DFT results

## Ca2Zn3InGa4 (space group C222, orthorhombic)
r2SCAN results
density of states within about 0.4 eV of the Fermi level: 0.285 states/eV per atom

## Hf5Ge3 (space group P63/mcm, hexagonal), Ge-site Mo (Mo(Ge)), 1/12 substitution
HSE03 results
density of states within about 0.4 eV of the Fermi level: 0.466 states/eV per atom

## Zr5TaSb2 (space group C2/c, monoclinic)
HSE06 results
density of states within about 0.4 eV of the Fermi level: 0.618 states/eV per atom

## SrScSb (space group I4/mmm, tetragonal), neutral Sb-site vacancy (V(Sb)), supercell size: 30 atoms
HSE12s results
density of states within about 0.4 eV of the Fermi level: 0.906 states/eV per atom

## L12 VCo3, Co-site Ge (Ge(Co)), 1/24 substitution
PBEsol results
density of states within about 0.4 eV of the Fermi level: 0.927 states/eV per atom

## Co3Ni5Ge8 (space group Pm, monoclinic), Ge-site In (In(Ge)) (site 2 of 8), 1/16 substitution
LDA results
density of states within about 0.4 eV of the Fermi level: 0.428 states/eV per atom

## Rh5PtAl6 (space group C2/m, monoclinic), Al-site Pb (Pb(Al)) (next to 6 Al, 2 Pt and 6 Rh), 1/18 substitution
optB88-vdW results
density of states within about 0.4 eV of the Fermi level: 0.302 states/eV per atom

## BaLaPt8B2 (space group P6/mmm, hexagonal), neutral antisite B on the Pt sublattice (B(Pt)) (6-fold site), supercell size: 36 atoms
MS-B86bl results
density of states within about 0.4 eV of the Fermi level: 0.386 states/eV per atom

## Zr2Rh2Au (space group P4/mbm, tetragonal), Zr-site Mo (Mo(Zr)), 1/12 substitution
PBEsol results
density of states within about 0.4 eV of the Fermi level: 0.707 states/eV per atom

## In4N2PAs (space group P3m1, trigonal), neutral N-site vacancy (V(N)) (site 2 of 2), supercell size: 32 atoms
r2SCAN results
density of states within about 0.4 eV of the Fermi level: 0.144 states/eV per atom

## Co6BGe2 (space group P-62m, hexagonal), Ge-site Ga (Ga(Ge)), 1/6 substitution
AM05 results
density of states within about 0.4 eV of the Fermi level: 1.260 states/eV per atom
spin polarisation near the Fermi level: -57.27 %
net spin moment of the cell: 17.49 μB
largest spin moment on one atom: 1.101 μB

## MnCoPtAl (space group F-43m, cubic), neutral antisite Al on the Mn sublattice (Al(Mn)), supercell size: 32 atoms
PBEsol results
density of states within about 0.4 eV of the Fermi level: 0.348 states/eV per atom
spin polarisation near the Fermi level: 24.08 %
net spin moment of the cell: 36 μB
largest spin moment on one atom: 3.320 μB

## CaMn4Al8 (space group I4/mmm, tetragonal), Mn-site Ni (Ni(Mn)), doped with 12.5% nickel
r2SCAN results
density of states within about 0.4 eV of the Fermi level: 0.476 states/eV per atom
spin polarisation near the Fermi level: -37.07 %
net spin moment of the cell: 20.03 μB
largest spin moment on one atom: 3.126 μB

## WTi3Mo2C6 (space group C2/m, monoclinic)
v2-sregTM results
density of states within about 0.4 eV of the Fermi level: 0.331 states/eV per atom

## Pt3AgCu2Al2 (space group Pmmm), Pd substituting for Cu, 1 in 8
PBEsol results
density of states within about 0.4 eV of the Fermi level: 0.236 states/eV per atom

## Ta5AlSi2 (space group I4/mcm, tetragonal), neutral Ta-site vacancy (V(Ta)) (11-fold site), supercell size: 32 atoms
HSE06 results
density of states within about 0.4 eV of the Fermi level: 0.293 states/eV per atom

## Nb3Ir (space group Pm-3n, cubic)
rev-vdW-DF2 results
density of states within about 0.4 eV of the Fermi level: 0.760 states/eV per atom

## Rb2NbCl6 (space group Fm-3m, cubic)
vdW-DF3-opt1 results
remark: doubtful: the average over energy may be far from the value at the Fermi level itself, and can even change the other way
density of states within about 0.4 eV of the Fermi level: 0.750 states/eV per atom

## Hf2Ti2SSe7 (space group P3m1), neutral Ti-on-Hf antisite (next to 3 S and 3 Se), 36-atom cell
BEEF-vdW results
density of states within about 0.4 eV of the Fermi level: 0.321 states/eV per atom

## AgCu8In3 (space group Cm)
HSE12s results
density of states within about 0.4 eV of the Fermi level: 0.309 states/eV per atom

## Cu10Sn5Te14I (space group P1, triclinic)
r2SCAN results
remark: doubtful: the average over energy may be far from the value at the Fermi level itself, and can even change the other way
density of states within about 0.4 eV of the Fermi level: 0.247 states/eV per atom

## Mg6LaSc (space group P4/mmm, tetragonal), Sc-site Nb (Nb(Sc)), 1/4 substitution
PBEsol results
density of states within about 0.4 eV of the Fermi level: 0.594 states/eV per atom

## MoVS4, S-site As (As(S)) (next to 2 Mo and 1 V) in a sheet, 1/24 substitution
r2SCAN results
density of states within about 0.4 eV of the Fermi level: 0.512 states/eV per atom

## Al4Ti3C6 (space group R-3m, rhombohedral), C-site O (O(C)) (next to 3 Al and 3 Ti), doped with 16.7% oxygen
v2-sregTM results
remark: doubtful: the average over energy may be far from the value at the Fermi level itself, and can even change the other way
density of states within about 0.4 eV of the Fermi level: 0.290 states/eV per atom

## Au7Ag5 (space group C2/m, monoclinic)
r2SCAN+D3(BJ)+SOC results
density of states within about 0.4 eV of the Fermi level: 0.266 states/eV per atom

## Ca2LaGa6 (space group P-31m)
PBEsol results
density of states within about 0.4 eV of the Fermi level: 0.501 states/eV per atom

## Au2Ag7InSn2 (space group Amm2, orthorhombic)
r2SCAN results
density of states within about 0.4 eV of the Fermi level: 0.298 states/eV per atom

## Cu3AsS4 (space group P-43m, cubic), As-site Sn (Sn(As)), 1/4 substitution
HSE06 results
density of states within about 0.4 eV of the Fermi level: 0.231 states/eV per atom

## C15 NbCo2 (space group Fd-3m, cubic)
LDA results
density of states within about 0.4 eV of the Fermi level: 1.453 states/eV per atom

## LaRu (space group P63/mmc, hexagonal), neutral interstitial O (O(i)), supercell size: 32 atoms
r2SCAN+rVV10 results
remark: doubtful
density of states within about 0.4 eV of the Fermi level: 0.505 states/eV per atom

## VRh2Ga (space group P4/mmm)
r2SCAN+SOC results
density of states within about 0.4 eV of the Fermi level: 0.642 states/eV per atom

## NbW3MoC5 (space group P3m1), neutral Mo vacancy, 40-atom cell
HSE12s results
density of states within about 0.4 eV of the Fermi level: 0.225 states/eV per atom